First-principles data

Compound & Symmetry & System & Functional & Remark & Result \\
\hline
In$_4$NSb$_3$ & R3m, no. 160 & P = 4.5 GPa & HSE06 & - & calculated band gap 0.00 eV \\
Zr4HfCrN6 & C2/m & - & PBEsol & - & bulk modulus 165 GPa \\
intermetallic CaCu$_2$Sn$_2$ & C2/m, no. 12 & - & HSE06 & - & calculated band gap 0.00 eV \\
yttrium aluminum tantalum oxide (YAlTa$_2$O$_8$) & P2, no. 3 & - & r2SCAN+rVV10 & doubtful: it includes the strain energy of another functional's geometry & formation energy -3.40 eV/atom \\
BaYMn4P4 & P4/mmm & at 3 GPa & r2SCAN & - & bulk modulus 118 GPa \\
intermetallic PdAg & Fd-3m, no. 227 & - & r2SCAN & - & lattice constant a 7.992 Å; density 11.15 g/cm³; mean distance to the nearest neighbour 2.826 Å \\
cobalt nickel silicide (CoNi$_2$Si$_6$) & I4/mmm, no. 139 & - & r2SCAN & - & volume 12.7 Å³/atom \\
magnesium cadmium selenide (Mg$_2$CdSe$_3$) & C2/m, no. 12 & - & HSE06 & - & calculated smallest direct gap 1.696 eV \\
hafnium boride (HfB$_{12}$) & Fm-3m, no. 225 & - & rSCAN & - & density of states within about 0.4 eV of the Fermi level 0.093 states/eV per atom \\
vanadium selenide (V$_3$Se) & I-42m, no. 121 & - & PBEsol & - & density of states within about 0.4 eV of the Fermi level 0.934 states/eV per atom \\
C$_5$H$_5$ClIN & P2$_1$/m, no. 11 & -2.25% uniaxial deformation along [001] & rVV10 & - & energy relative to the unstrained cell 0.361 meV/atom; uniaxial stress, positive in tension -0.370 GPa \\
MoWIr₄Si₂ & P4/mmm & - & PET-OMat-S (machine-learned potential) & - & lowest optical phonon at the zone centre (negative if imaginary) 16.67 cm⁻¹ \\
Ba3As2S8 & P-3m1 & - & LDA & - & electron effective mass 0.38 m_e \\
barium bismuth oxide (Ba$_2$Bi$_2$O$_5$) & P2$_1$/c, no. 14 & -0.75% uniaxial deformation along [010] & r2SCAN & - & calculated band gap 2.33 eV \\
Y3Pt2Ni3 & P-62m & on the lattice of Y3Pt2Au3 & LDA & - & calculated band gap 0.00 eV \\
LiAcFeH6 & P3m1 & - & r2SCAN & - & volume 9.9 Å³/atom \\